Calculations on monoclinic intermetallic Ba₂AuIn₃ in Cm, no. 8 (P = 2 GPa) with DFT (LDA) yield a calculated energy gap of 0.00 eV. Calculations on hexagonal intermetallic LuNiGa in P6̄m2, no. 187 with DFT-HSE06 yield a calculated energy gap of 0.00 eV. Calculations on tetragonal HfTiO₄ (hafnium titanate) in I4₁md, no. 109 (+2.4% axial strain in the [001] direction) with DFT-r2SCAN yield a calculated energy gap of 2.72 eV. Measurements on HfTiO4 (orthorhombic, Pbcn) find an optical gap of 3.42 eV (film, as deposited, indirect allowed transition, XPS Hf:Ti 0.48:0.52, optical absorption). With DFT (LDA), we obtain for trigonal Hf₂WSe₂Te₄ in P3m1, no. 156 a calculated energy gap of 0.00 eV. Calculations on monoclinic cesium rubidium bismuth sulfide (CsRbBi₂S₄) in C2, no. 5 ([100]–[010] shear strain: +3.6%) with rev-vdW-DF2 yield a calculated energy gap of 1.62 eV. Calculations on tetragonal Pb₄SSe₂Te in P4̄m2, no. 115 with DFT-HSE06 yield a calculated energy gap of 0.99 eV. With SCAN0, we obtain for Cs2Ag2SeTe in P4mm a calculated energy gap of 2.52 eV. With SOGGA, we obtain for InGaSb2 in P-4m2 (+1.8% shear strain between [110] and [001]) a calculated energy gap of 0.00 eV. When unstrained Ga0.5In0.5Sb (alloy, F-43m) is measured, the band gap is 0.43 eV.